monoclinic Ni₂Sr₂As₂N (#12) by r2SCAN meta-GGA -> unscreened Drude plasma energy 3.23 eV, minimum unscreened ħω_p over polarizations 1.67 eV, lowest plasmon frequency 14.70 eV, localized surface plasmon resonance quality factor −ε_1/ε_2 at 633 nm 0.45, total solar absorptance of an opaque surface 49 %, daylight transmission at 10 nm thickness 58 %
trigonal Al₄MgY (#164) by r2SCAN meta-GGA -> nearest-neighbour spacing d(Al–Al) 2.69 angstrom, Mg–Al nearest-neighbor distance 3.09 angstrom, Y–Al nearest-neighbor distance 3.19 angstrom
tetragonal ZnPt₆Ni₂ (#136) by r2SCAN meta-GGA -> n(Ni 3d) per atom summed over filled states 8.7, E_F-referenced center of mass of the occupied Ni 3d partial DOS -1.94 eV, n(Pt 5d) per atom summed over filled states 9.0, E_F-referenced center of mass of the occupied Pt 5d partial DOS -3.41 eV, n(Zn 3d) per atom summed over filled states 10, E_F-referenced center of mass of the occupied Zn 3d partial DOS -7.15 eV
tetragonal MnBiO₄ (#141) by r2SCAN+U -> elastic constant C11 187 GPa, elastic constant C12 36.2 GPa, elastic constant C13 88.0 GPa, elastic constant C33 317 GPa, elastic constant C44 37.7 GPa, elastic constant C66 9.2 GPa
rhombohedral FeMn₃Li₄O₈ (#166) by r2SCAN+U -> volume per atom 9.1 A^3/atom
orthorhombic AgCuY₃ (#63) by r2SCAN meta-GGA -> volume scaling exponent of the magnetic moment -0.38, hydrostatic bulk modulus 62.0 GPa
cubic strontium yttrium niobate (#225) by r2SCAN shifted to the HSE06 gap -> direct absorption onset at α = 10 μm⁻¹ 5.07 eV, 589 nm absorption coefficient due to k-conserving transitions 0.00 per μm, limiting efficiency of a 0.5-micrometre-thick solar cell based on the direct absorption spectrum 0.0 %
monoclinic LaGeF₇ (#14) by r2SCAN shifted to the HSE06 gap -> refractive index n (λ → ∞) 1.46, optical permittivity ε_opt 2.13, refractive index at a wavelength of 589 nm 1.47, Δn (long-wavelength limit) 0.015, Δn(589 nm) 0.016, Abbe number 95
Nb2Cr3Ru (P63/mmc) by r2SCAN meta-GGA -> G 73.0 GPa, Young's modulus 190 GPa, Poisson's ratio ν 0.30, D_calc 8.44 g cm⁻³, hydrostatic bulk modulus 159 GPa, universal anisotropy 0.14
tetragonal Tl₃Na₂I₃Br₂ (#139) by r2SCAN + spin-orbit coupling -> SOC-induced valence-band spin splitting 0.00 meV, linear-in-k valence-band spin-splitting parameter 0.00 eV Å, spin splitting of the conduction band 0.00 meV, CB spin-splitting coefficient α 0.00 eV Å
triclinic C₆H₆CoNO₃P (#2) by r2SCAN+rVV10 -> Bader volume averaged over N sites 13.5 Å³, Bader volume averaged over H sites 6.1 Å³, Bader volume averaged over Co sites 11.2 Å³, Bader volume averaged over C sites 10.2 Å³, Bader volume averaged over P sites 3.4 Å³, Bader volume averaged over O sites 16.6 Å³
SrNdAgSe2S (Cmcm) by r2SCAN+rVV10 -> m_e* along a 0.41 m₀, m_e* along b 0.87 m₀, electron m* (∥ c) 1.1 m₀